monoclinic MgCd₂Zn₂O₅ (magnesium cadmium zinc oxide) (C2/m, No. 12), ε_[100] = -1.5%, uniaxial by MACE-MPA-0 (machine-learned potential) => atomic volume 11.5 Å³ per atom